## MgLa$_3$Ag$_4$ in P4/mmm, neutral $\mathrm{Mg_{La}}$ (12-fold site), 32-atom cell, chemical potentials of the pure elements
r²SCAN results
remark: doubtful: the cell's symmetry or starting geometry may have kept it from a lower structure
formation energy: 0.2 eV

## Ba$_2$Al in P$\bar{6}$2m
MACE-MPA-0 (machine-learned potential) results
elastic constant C$_{44}$: 12.77 GPa
Hill-averaged Poisson ratio: 0.383

## W$_2$MoCo$_3$ in Pmm2, neutral $\mathrm{Mo_{W}}$ (next to 9 Co, 1 Mo and 2 W), 36-atom cell, chemical potentials of the pure elements
HSE06 results
remark: doubtful: it includes the strain energy of another functional's geometry
formation energy: 0.0 eV

## Hf$_3$IrAu$_2$Al$_3$(10$\bar{1}$0) in P$\bar{6}$2m, film 5.8 angstroms in thickness
HISS results
N(E) within ~0.2 eV of E$_F$: 0.492 states/eV per atom

## MnAlSi(010) in Pnma, film 4.5 angstroms in thickness
r²SCAN results
remark: doubtful: it includes the strain energy of another functional's geometry
surface formation energy: 2.1 J m-2

## CaYSe$_2$F(100) in P4/nmm, film 4.0 angstroms in thickness
r2SCAN+D3(BJ)-ATM results
electron affinity χ: 3.5 eV

## Al$_2$CO in I$\bar{4}$2d, $\mathrm{S_{O}}$, 1/8 substitution
PBEsol results
calculated largest energy gap near the Fermi level: 1.174 eV
calculated highest occupied to lowest unoccupied eigenvalue gap: 1.174 eV

## Sc$_2$TeSe(11$\bar{2}$0) in P$\bar{6}$m2, film 5.8 angstroms in thickness
r²SCAN results
workfunction: 3.2 eV

## Hf$_2$TiTe$_6$ in P$\bar{3}$m1, $\mathrm{I_{Te}}$ (site 1 of 3), 1/24 substitution
HSE06+D3(BJ) results
N(E) within ~0.4 eV of E$_F$: 0.271 states/eV per atom

## RhNiCu$_2$(100) in I$\bar{4}$m2, film 3.6 angstroms in thickness
LDA results
remark: doubtful: it includes the strain energy of another functional's geometry
surface formation energy: 2.5 J m-2

## LaTlI in P$\bar{3}$m1
r2SCAN+rVV10+SOC results
remark: doubtful: it includes the strain energy of another functional's geometry
formation energy: -1.3 eV atom⁻¹

## BaTiRhP2 in I-4m2, neutral Ti-on-Rh antisite, 25-atom cell, from the pure elements
OFR2 results
remark: doubtful: it includes the strain energy of another functional's geometry
formation energy: 0.0 eV